Computed values

Crystal & Symmetry & Method & Result \\
\hline
trigonal HfZr3STe7 & #156 & LDA & atomic volume 26.8 Å³ per atom \\
tetragonal AuInSb2 & #123 & r2SCAN & heat of formation 0.18 eV per atom \\